transition-state theory on rev-vdW-DF2//r2SCAN+rVV10 gives the reaction [C2H3O2]* + HfCp(OMe)3 → OMe* + [C2H3O2]Hf(C5H5)(OMe)2* (HfCp(OMe)3 = (cyclopentadienyl)trimethoxohafnium) at a full inhibitor layer of acetic acid (bound by AcOH → C2H3O2* + ½ H2; 6.7 per nm²) on clean (111) surface of copper (lateral cell area 1.48 nm², under 10 Pa of gas) (remark: not checked against measurements; a higher saddle may lie on the way; a product has no bond to the surface, and might desorb; a surface atom is drawn up, over an unknown barrier; from a constrained structure, not a true saddle; the product can fall back, so it assumes a further step that takes 1 s; with estimated vibrations) a log10(r_net / s⁻¹) per site at 150 °C, competing reactions neglected of -32.9, a log10(r_net / s⁻¹) per site at 250 °C, competing reactions neglected of -29.8 and a log10(r_net / s⁻¹) per site at 350 °C, competing reactions neglected of -27.6.
transition-state theory on ωB97M-V//r2SCAN+rVV10 predicts that the reaction O-H* + Y(MeCp)3 → O-Y(MeCp)2* + MeCpH (Y(MeCp)3 = tris(methylcyclopentadienyl)yttrium) on non-crystalline HfO2 with 6.7 surface OH groups per square nanometer (lateral cell area 1.19 nm², under 10 Pa of gas) (remark: r2SCAN+rVV10 missed its lab check on sticking probabilities; a lower path may exist; crowded by its periodic images; one patch of a glass that a learned potential made) has a log10(r_net / s⁻¹) per site at 150 °C, competing reactions neglected of 3.1, a log10(r_net / s⁻¹) per site at 250 °C, competing reactions neglected of 3.9, a log10(r_net / s⁻¹) per site at 350 °C, competing reactions neglected of 3.2 and a log10(r_net / s⁻¹) per site at 450 °C, competing reactions neglected of 2.4.
transition-state theory on r2SCAN+rVV10 gives the reaction [C2H6N]* + HfCl4 → Cl* + [C2H6N]HfCl3* at a full inhibitor layer of (dimethylamino)trimethylsilane (bound by SiMe3(NMe2) → SiC3H9* + C2H6N*; 1.2 per nm²) on W(110)-(2×1)-O (0.5 ML, threefold hollow sites) (lateral cell area 1.70 nm², under 10 Pa of gas) (remark: not checked against measurements; a higher saddle may lie on the way; an unconfirmed saddle; other bonds change too; the product can fall back, so it assumes a further step that takes 1 s; with estimated vibrations) a log10(r_net / s⁻¹) per site at 150 °C, competing reactions neglected of -1.6, a log10(r_net / s⁻¹) per site at 250 °C, competing reactions neglected of 1.0 and a log10(r_net / s⁻¹) per site at 350 °C, competing reactions neglected of 1.1.
transition-state theory on optB88-vdW//r2SCAN+rVV10 gives the reaction OMe* + MoCl5 → Cl* + MoCl4(OMe) on α-cristobalite SiO2(101) with 4.9 OCH3 per nm² (1.63 nm² cell, gas at 10 Pa) (remark: r2SCAN+rVV10 missed its lab check on sticking probabilities; an approximate top, which may be no true saddle; with estimated vibrations) a log10(r_net / s⁻¹) per site at 150 °C, competing reactions neglected of -7.4, a log10(r_net / s⁻¹) per site at 250 °C, competing reactions neglected of -6.5, a log10(r_net / s⁻¹) per site at 350 °C, competing reactions neglected of -5.8 and a log10(r_net / s⁻¹) per site at 450 °C, competing reactions neglected of -5.2.
transition-state theory on optB88-vdW//r2SCAN+rVV10 predicts that the reaction Co(C5H5)(CO)* + H2 → Co(C5H5)(CO)(H2) (which leaves the surface, with the co-reactant's H-H bond parted) on amorphous Si3N4 with 4.3 NH2 and 4.3 NH per nm², carrying the product of CoCp(CO)2 → Co(C5H5)(CO)* + CO (lateral cell area 1.16 nm², under 10 Pa of gas) (remark: not checked against measurements; a lower path may exist; a spin crossing wasn't calculated; a structure isn't fully relaxed; its edge-sharing tetrahedra may be unusually reactive; its electronic state is in doubt; one patch of a glass that a learned potential made; the precursor's own reaction is doubtful; the slab has a lower form) has a log10(r_net / s⁻¹) per site at 150 °C, competing reactions neglected of -8.2, a log10(r_net / s⁻¹) per site at 250 °C, competing reactions neglected of -5.8, a log10(r_net / s⁻¹) per site at 350 °C, competing reactions neglected of -4.2 and a log10(r_net / s⁻¹) per site at 450 °C, competing reactions neglected of -3.0.
transition-state theory on rev-vdW-DF2//r2SCAN+rVV10 predicts that the reaction C8H17S* + H2 → OctSH + H* at a full inhibitor layer of 1-octanethiol (bound by OctSH → C8H17S* + ½ H2; 5.7 per nm²) on bare Ru(0001) (1.57 nm² cell, gas at 10 Pa) (remark: r2SCAN+rVV10 missed its lab check on layers' densities and losses; a lower path may exist; the loss may only thin the layer) has a log10(r_net / s⁻¹) per site at 150 °C, competing reactions neglected of -22.0, a log10(r_net / s⁻¹) per site at 250 °C, competing reactions neglected of -16.0, a log10(r_net / s⁻¹) per site at 350 °C, competing reactions neglected of -11.9 and a log10(r_net / s⁻¹) per site at 450 °C, competing reactions neglected of -8.9.
transition-state theory on r2SCAN+rVV10 predicts that the reaction C7H5O2* + H* → PhCOOH at a full inhibitor layer of benzoic acid (bound by PhCOOH + OH* → C7H5O2* + H2O; 4.5 per nm²) on non-crystalline Al2O3 with 7.2 surface OH groups per square nanometer (slab cell with a surface area of 1.11 nm²) (remark: this method missed its lab check on layers' densities and losses; one patch of a glass that a learned potential made; the saddle may be that of another motion; the slab has a lower form) has a log10(r_net / s⁻¹) per site at 150 °C, competing reactions neglected of -1.1, a log10(r_net / s⁻¹) per site at 250 °C, competing reactions neglected of 1.7, a log10(r_net / s⁻¹) per site at 350 °C, competing reactions neglected of 3.6 and a log10(r_net / s⁻¹) per site at 450 °C, competing reactions neglected of 4.9.
transition-state theory on r2SCAN+rVV10 gives the reaction [C4H10N]* + MoO2Cl2 → Cl* + [C4H10N]MoO2Cl* at a full inhibitor layer of butylamine (bound by BuNH2 → C4H10N* + ½ H2; 5.6 per nm²), less one molecule per cell, on clean (100)-oriented TiN surface (lateral cell area 1.78 nm², under 10 Pa of gas) (remark: not checked against measurements; from a constrained structure, not a true saddle; in the adsorbed product the ligand only bridges to the surface; no saddle was found; the product can fall back, so it assumes a further step that takes 1 s; the separated products may be too high; with estimated vibrations) a log10(r_net / s⁻¹) per site at 250 °C, competing reactions neglected of -1.3, a log10(r_net / s⁻¹) per site at 400 °C, competing reactions neglected of -1.0 and a log10(r_net / s⁻¹) per site at 550 °C, competing reactions neglected of -0.8.